Calculated properties

electron-impact ion-pair formation from gas-phase SnHCl3 giving SnCl3⁺ and H⁻ was studied in PBE0-D3(BJ)//ωB97X-D3(BJ) (remark: not checked against measurements), where its minimum energy thermochemically required for the reaction at 0 K equals 10.91 eV.

the gas-phase DEA pathway of AcOH with HOCO⁻ as the ionic fragment and CH3 as the neutral fragment (parent molecule: acetic acid) was studied in PBE0-D3(BJ)//ωB97X-D3(BJ) (remark: not checked against measurements), where its minimum energy thermochemically required for the reaction at 0 K equals 2.71 eV.

gas-phase negative ion formation via e⁻ + SiHBrI → SiHBr⁻ + I was studied in ωB97M-V//ωB97X-D3(BJ) (remark: not checked against measurements), where its minimum energy thermochemically required for the reaction at 0 K equals 0.51 eV.

Within r2SCAN-D4//ωB97X-D3(BJ), the gas-phase dissociative ionization e⁻ + SiMeCl3 → SiMeCl2⁺ + Cl + 2 e⁻ (remark: not checked against measurements) is found to have a minimum energy thermochemically required for the reaction at 0 K of 12.04 eV.

Within PBE0-D3(BJ)//ωB97X-D3(BJ), the gas-phase dissociative ionization e⁻ + nHexNH2 → CH3CH2CH2CH2CH2CHNH2 + H⁺ + 2 e⁻ (parent molecule: hexylamine) is found to have a minimum energy thermochemically required for the reaction at 0 K of 17.34 eV.

Within ωB97M-V//ωB97X-D3(BJ), gas-phase negative ion formation via e⁻ + ZrH3Cl → ZrH3⁻ + Cl (remark: not checked against measurements; a ground state's spin is unsure) is found to have a minimum energy thermochemically required for the reaction at 0 K of 4.55 eV.

electron-impact ion-pair formation from gas-phase MoH2F giving MoHF⁺ and H⁻ was studied in PBE0-D3(BJ)//ωB97X-D3(BJ) (remark: not checked against measurements), where its minimum energy thermochemically required for the reaction at 0 K equals 10.47 eV.

the gas-phase ion-pair formation e⁻ + WCl2Br2 → WClBr2⁺ + Cl⁻ + e⁻ was studied in PBE0-D3(BJ)//ωB97X-D3(BJ) (remark: not checked against measurements; a ground state's spin is unsure), where its minimum energy thermochemically required for the reaction at 0 K equals 8.40 eV.

the gas-phase EI fragmentation pathway GeOBr2 + e⁻ → GeOBr + Br⁺ + 2e⁻ was studied in B2GP-PLYP-D3(BJ)//ωB97X-D3(BJ) (remark: not checked against measurements), where its minimum energy thermochemically required for the reaction at 0 K equals 14.60 eV.

Within CCSD(T)//ωB97X-D3(BJ), electron-impact ion-pair formation from gas-phase TiF2Cl2 giving TiFCl2⁺ and F⁻ (remark: not checked against measurements; some of this molecule's thresholds have a large triples correction) is found to have a minimum energy thermochemically required for the reaction at 0 K of 11.32 eV.

the gas-phase dissociative electron attachment e⁻ + YH(vinyl)2 → Y(vinyl)2⁻ + H was studied in ωB97M-V//ωB97X-D3(BJ) (remark: not checked against measurements), where its minimum energy thermochemically required for the reaction at 0 K equals 2.50 eV.

the gas-phase dissociative electron attachment e⁻ + RhFCl2 → RhCl2⁻ + F was studied in r2SCAN-D4//ωB97X-D3(BJ) (remark: not checked against measurements), where its minimum energy thermochemically required for the reaction at 0 K equals 0.15 eV.